Computed values

Q: What does r2SCAN+rVV10 give for BaCaRhGa (space group No. 160)?
A: The wavelength (dip in reflectance) is 570 nm and the reflectance (dip in reflectance) is 46 %.

Q: What does r2SCAN give for Mg$_2$AuZn$_6$ (space group No. 12)?
A: The wavelength (dip in reflectance) is 520 nm and the reflectance (dip in reflectance) is 66 %.

Task: estimate the r2SCAN+rVV10 result for Y$_8$SbTe$_4$Se$_3$ (space group No. 166).
Answer: wavelength (dip in reflectance) 460 nm and reflectance (dip in reflectance) 19 %

Q: What does r2SCAN give for Zr$_2$NiRhCu$_2$In$_2$ (space group No. 115)?
A: The wavelength (dip in reflectance) is 540 nm and the reflectance (dip in reflectance) is 43 %.

Task: estimate the r2SCAN result for Ni$_5$AuAl$_6$ (space group No. 65).
Answer: wavelength (dip in reflectance) 670 nm and reflectance (dip in reflectance) 33 %

Q: What does r2SCAN give for SrPdAgSn$_2$ (space group No. 119)?
A: The wavelength (dip in reflectance) is 520 nm and the reflectance (dip in reflectance) is 38 %.

Q: What does r2SCAN give for SrZn$_2$AlSn (space group No. 107)?
A: The wavelength (dip in reflectance) is 700 nm and the reflectance (dip in reflectance) is 47 %.

Q: What does r2SCAN give for YMnPt$_6$ (space group No. 123)?
A: The wavelength (dip in reflectance) is 680 nm and the reflectance (dip in reflectance) is 54 %.

Q: What does r2SCAN give for Zr$_3$FeRh$_2$ (space group No. 123)?
A: The wavelength (dip in reflectance) is 420 nm and the reflectance (dip in reflectance) is 43 %.

Q: What does r2SCAN+U give for quadruple perovskite PrCu₃Mn₄O₁₂ (space group Im-3)?
A: The wavelength (dip in reflectance) is 610 nm and the reflectance (dip in reflectance) is 21 %.

Q: What does r2SCAN give for HfTiCSe (space group No. 187)?
A: The wavelength (dip in reflectance) is 430 nm and the reflectance (dip in reflectance) is 29 %.

Task: estimate the r2SCAN result for AgGaAl (space group No. 12).
Answer: wavelength (dip in reflectance) 610 nm and reflectance (dip in reflectance) 72 %

Task: estimate the r2SCAN result for FeCo (space group No. 65).
Answer: wavelength (dip in reflectance) 430 nm and reflectance (dip in reflectance) 50 %

Task: estimate the r2SCAN result for CrPt6Al (space group P4/mmm).
Answer: wavelength (dip in reflectance) 500 nm and reflectance (dip in reflectance) 58 %

Q: What does r2SCAN give for MgRh2CuB (space group P4/mmm)?
A: The wavelength (dip in reflectance) is 520 nm and the reflectance (dip in reflectance) is 49 %.

Q: What does r2SCAN+rVV10 give for La$_4$BiTe$_2$S (space group No. 10)?
A: The wavelength (dip in reflectance) is 740 nm and the reflectance (dip in reflectance) is 18 %.

Q: What does r2SCAN give for Sc$_3$Pt$_3$Zn (space group No. 63)?
A: The wavelength (dip in reflectance) is 420 nm and the reflectance (dip in reflectance) is 39 %.

Q: What does r2SCAN give for YbTl (space group No. 221)?
A: The wavelength (dip in reflectance) is 530 nm and the reflectance (dip in reflectance) is 59 %.

Q: What does r2SCAN give for NbWMoCr (space group No. 216)?
A: The wavelength (dip in reflectance) is 580 nm and the reflectance (dip in reflectance) is 55 %.

Task: estimate the r2SCAN+rVV10 result for Bi$_3$S$_4$ (space group No. 166).
Answer: wavelength (dip in reflectance) 700 nm and reflectance (dip in reflectance) 26 %

Task: estimate the r2SCAN+rVV10 result for Zr$_2$SbSe$_2$ (space group No. 166).
Answer: wavelength (dip in reflectance) 400 nm and reflectance (dip in reflectance) 30 %

Task: estimate the r2SCAN result for BaPdZnGa$_2$ (space group No. 119).
Answer: wavelength (dip in reflectance) 530 nm and reflectance (dip in reflectance) 51 %

Q: What does r2SCAN+rVV10 give for BaLa$_2$Te$_3$ (space group No. 164)?
A: The wavelength (dip in reflectance) is 520 nm and the reflectance (dip in reflectance) is 12 %.

Q: What does r2SCAN give for Mg$_8$Ir$_2$Au (space group No. 12)?
A: The wavelength (dip in reflectance) is 520 nm and the reflectance (dip in reflectance) is 56 %.

Q: What does r2SCAN give for Ag$_5$S$_2$F (space group No. 8)?
A: The wavelength (dip in reflectance) is 440 nm and the reflectance (dip in reflectance) is 26 %.

Task: estimate the r2SCAN result for Ca3Pt4As4 (space group Pmmm).
Answer: wavelength (dip in reflectance) 420 nm and reflectance (dip in reflectance) 35 %

Q: What does r2SCAN+U give for MnNpO$_4$ (space group No. 65)?
A: The wavelength (dip in reflectance) is 410 nm and the reflectance (dip in reflectance) is 18 %.

Task: estimate the r2SCAN result for Ca2AgZn3Al4 (space group P-4m2).
Answer: wavelength (dip in reflectance) 420 nm and reflectance (dip in reflectance) 52 %

Q: What does r2SCAN give for V4Cr (space group R-3m)?
A: The wavelength (dip in reflectance) is 600 nm and the reflectance (dip in reflectance) is 53 %.

Task: estimate the r2SCAN result for YHf2Ir2 (space group I4/mmm).
Answer: wavelength (dip in reflectance) 460 nm and reflectance (dip in reflectance) 38 %

Q: What does r2SCAN+rVV10 give for TiTa$_2$Se$_6$ (space group No. 12)?
A: The wavelength (dip in reflectance) is 450 nm and the reflectance (dip in reflectance) is 20 %.

Task: estimate the r2SCAN result for Cr2NiRh (space group P4/mmm).
Answer: wavelength (dip in reflectance) 660 nm and reflectance (dip in reflectance) 51 %